First-principles data

crystal  functional  result
Au(100) grown on CaS(100)  r2SCAN+rVV10  smallest cross-interface atomic separation 2.69 Å; interfacial dipole shift 1.74 eV
V3B2(110) grown on In2O3(110)  r2SCAN+rVV10  smallest cross-interface atomic separation 1.86 Å; interfacial dipole shift 0.966 eV
Ni2B(101) grown on hexagonal GaN(10-10)  r2SCAN+rVV10  smallest cross-interface atomic separation 1.45 Å; interfacial dipole shift 0.280 eV
Mg(10-10) grown on Ni3Sn4(100)  r2SCAN+rVV10  smallest cross-interface atomic separation 2.49 Å
Ni3P(110) grown on AgI(100)  r2SCAN+rVV10  smallest cross-interface atomic separation 2.58 Å; interfacial dipole shift -0.212 eV
Ag2F(01-11) grown on NaCl(100)  r2SCAN+rVV10  smallest cross-interface atomic separation 2.23 Å; interfacial dipole shift 0.665 eV
I4/m Hf5Te4(100) on Fd-3m C(110)  r2SCAN+rVV10  smallest cross-interface atomic separation 2.14 Å
Ta2Se3(10-1) grown on BeTe(110)  r2SCAN+rVV10  smallest cross-interface atomic separation 3.55 Å; interfacial dipole shift 0.293 eV
Fm-3m Cu(110) on Fm-3m K2Te(110), fit 3  r2SCAN+rVV10  smallest cross-interface atomic separation 2.69 Å; interfacial dipole shift 2.23 eV
Pt(111) grown on Ge2Sb2Te5(0001)  r2SCAN+rVV10  smallest cross-interface atomic separation 2.54 Å; interfacial dipole shift 1.33 eV
TiAl(001) grown on Li3Sb(111), fit 3  r2SCAN+rVV10  smallest cross-interface atomic separation 2.64 Å; interfacial dipole shift 2.50 eV
Sc2C(0001) grown on CaO(100)  r2SCAN+rVV10  smallest cross-interface atomic separation 2.30 Å; interfacial dipole shift 3.49 eV
Fm-3m Pt(111) on Fm-3m CaO(100)  r2SCAN+rVV10  smallest cross-interface atomic separation 2.26 Å; interfacial dipole shift 3.11 eV
CaS(100) grown on SrBi2Ta2O9(100)  r2SCAN+rVV10  smallest cross-interface atomic separation 2.27 Å; interfacial dipole shift -1.73 eV
Ru5Si3(100) grown on MgBr2(0001)  r2SCAN+rVV10  smallest cross-interface atomic separation 2.67 Å; interfacial dipole shift 1.01 eV
In(101) grown on CaS(100)  r2SCAN+rVV10  smallest cross-interface atomic separation 2.94 Å; interfacial dipole shift 1.01 eV
Y5Si3(10-10) grown on MgO(100)  r2SCAN+rVV10  smallest cross-interface atomic separation 2.30 Å; interfacial dipole shift 1.01 eV
Ca(100) grown on CaS(100)  r2SCAN+rVV10  smallest cross-interface atomic separation 2.82 Å; interfacial dipole shift 0.564 eV
tetragonal YSi2(001) grown on GaAs(100)  r2SCAN+rVV10  smallest cross-interface atomic separation 2.38 Å; interfacial dipole shift -0.762 eV
Im-3m Mo(100) on Fm-3m LiCl(100)  r2SCAN+rVV10  smallest cross-interface atomic separation 2.64 Å; interfacial dipole shift 1.19 eV
Ag(111) grown on hexagonal Si3N4(0001)  r2SCAN+rVV10  smallest cross-interface atomic separation 2.26 Å; interfacial dipole shift -1.00 eV
Fe(100) grown on MgSb2O6(001)  r2SCAN+rVV10  smallest cross-interface atomic separation 1.98 Å; interfacial dipole shift -1.68 eV
R-3m MoB2(01-12) on Pm-3m BaSnO3(100)  r2SCAN+rVV10  smallest cross-interface atomic separation 1.46 Å; interfacial dipole shift 0.206 eV
Fm-3m Rh2P(100) on Fm-3m CaO(100)  r2SCAN+rVV10  smallest cross-interface atomic separation 2.37 Å; interfacial dipole shift 2.58 eV